Computed values

Formula & Symmetry & System & Theory & Remark & Result \\
\hline
CrNaCsCl6 & P312 & on the lattice of CsNaMoCl6 & r2SCAN & doubtful: the run may have ended in a false, metastable or unconverged electronic or spin state & electronic DOS in a window of about ±0.2 eV centered on the Fermi energy 0.968 states/eV per atom; spin polarization ratio near the Fermi energy 84.20 % \\
ScTiN & P-6m2 & on the lattice of ScZrN & r2SCAN & doubtful: the average over energy may be far from the value at the Fermi level itself, and can even change the other way & electronic DOS in a window of about ±0.2 eV centered on the Fermi energy 0.554 states/eV per atom \\